First-principles data

Li$_{4}$In$_{2}$H (space group #65) / r2SCAN+rVV10 / net moment 0.00 μB per atom
SrMg$_{4}$Ga (space group #63) / r2SCAN / resistivity at 300 K 18.6 μΩ cm
gamma-TiAl (space group P4/mmm) / PBEsol / resistivity at 300 K 19.3 μΩ cm [experiment: TiAl (phase not stated): resistivity 48.5 μΩ cm (fused sample)]
NaCdSb (space group #186) / r2SCAN+rVV10 / net moment 0.00 μB per atom